Simulation summary

transition-state theory on RPBE//r2SCAN+rVV10 gives the etch step (*O)3TiF + H2O(g) → (*O)2TiF(OH)···*OH (H2O adding across the Ti-O back bond; Ti in place of the reacting Si atom) on α-cristobalite SiO2(101) with 4.9 single silanols per nm² (1.63 nm² cell) (remark: r2SCAN+rVV10 missed its lab check on barriers) a log10 of the elementary-step rate per free surface site in s⁻¹ from the gas at p = 1 Torr and T = 25 °C of -6.8, a log10 of the elementary-step rate per free surface site in s⁻¹ from the gas at p = 1 Torr and T = 250 °C of -3.0 and a log10 of the elementary-step rate per free surface site in s⁻¹ from the gas at p = 1 Torr and T = 600 °C of -0.9.
transition-state theory on r2SCAN+rVV10 predicts that the reaction PH3(g) → PH2* + H* (dissociative adsorption; PH2 goes to the Si rest atom and H to the Si adatom) at an adatom and the nearest rest atom (bare Si and bare Si) on clean Si(111)-2×2 adatom surface (1.54 nm² supercell) (remark: this method missed its lab check on barriers; the path was followed in a higher electronic state) has a common logarithm of the barrier-crossing frequency per free site, in s⁻¹, from the gas at 1 Torr and 400 °C of 4.1, a common logarithm of the barrier-crossing frequency per free site, in s⁻¹, from the gas at 1 Torr and 600 °C of 3.6, a common logarithm of the barrier-crossing frequency per free site, in s⁻¹, from the gas at 1 Torr and 800 °C of 3.3 and a common logarithm of the barrier-crossing frequency per free site, in s⁻¹, from the gas at 1 Torr and 1000 °C of 3.2.